First-principles data

Crystal & Symmetry & Functional & Remark & Energy of mixing from RuCo4Ga3 and RuCo4In3 in the P4/mmm structure [meV/atom] \\
\hline
RuCo$_4$In$_2$Ga & No. 107 & BEEF-vdW & doubtful: it includes the strain energy of another functional's geometry & 37.27 \\